Compound  System  Method  Remark  Segregation energy from a substitutional site in bulk CuAl2 (negative if bound) [eV]
Ru substituting for Cu at the (101)[010] symmetric tilt grain boundary in θ-CuAl2  substituting for Cu on the boundary plane, one solute atom per 0.92 nm²  r2SCAN  not checked against measurements; a lower structure of the clean boundary exists  -0.20